First-principles data

Boltzmann equation in r2SCAN predicts that LiNbO3-type O3TiZn (space group #161) (temperature: 300) has a κ_l,avg at T = 300 K (r²SCAN) of 5.23 W m⁻¹ K⁻¹, a 300 K lattice thermal conductivity (LTC) in the lowest-κ direction from r2SCAN Boltzmann transport calculations of 5.01 W m⁻¹ K⁻¹, a lattice thermal conductivity anisotropy ratio κ_max/κ_min at 300 K (BTE, r2SCAN) of 1.13, a r2SCAN average phonon linewidth-to-frequency ratio at 300 K of 3.4 % and a relative coherence contribution to the lattice thermal conductivity at 300 K (BTE, r2SCAN) of 11.39 %.
Boltzmann equation in r2SCAN gives Fe2O5Sr2 (space group #55) (temperature: 300) (remark: without scattering by spins) a κ_l,avg at T = 300 K (r²SCAN) of 4.42 W m⁻¹ K⁻¹, a 300 K lattice thermal conductivity (LTC) in the lowest-κ direction from r2SCAN Boltzmann transport calculations of 4.01 W m⁻¹ K⁻¹ and a lattice thermal conductivity anisotropy ratio κ_max/κ_min at 300 K (BTE, r2SCAN) of 1.17.
Boltzmann equation in r2SCAN predicts that zinc blende MgSe (temperature: 300) has a κ_l,avg at T = 300 K (r²SCAN) of 26.8 W m⁻¹ K⁻¹, a 300 K lattice thermal conductivity (LTC) in the lowest-κ direction from r2SCAN Boltzmann transport calculations of 26.85 W m⁻¹ K⁻¹, a lattice thermal conductivity anisotropy ratio κ_max/κ_min at 300 K (BTE, r2SCAN) of 1.00, a mean relative spectral width of the phonon modes at 300 K from Boltzmann transport theory at the r²SCAN level of 0.75 % and a relative coherence contribution to the lattice thermal conductivity at 300 K (BTE, r2SCAN) of 0.65 %.
Boltzmann equation in r2SCAN gives AlGeRe (space group #107) (temperature: 300) a κ_l,avg at T = 300 K (r²SCAN) of 20.8 W m⁻¹ K⁻¹, a 300 K lattice thermal conductivity (LTC) in the lowest-κ direction from r2SCAN Boltzmann transport calculations of 18.18 W m⁻¹ K⁻¹, a lattice thermal conductivity anisotropy ratio κ_max/κ_min at 300 K (BTE, r2SCAN) of 1.22, a mean relative spectral width of the phonon modes at 300 K from Boltzmann transport theory at the r²SCAN level of 0.58 % and a relative coherence contribution to the lattice thermal conductivity at 300 K (BTE, r2SCAN) of 0.21 %.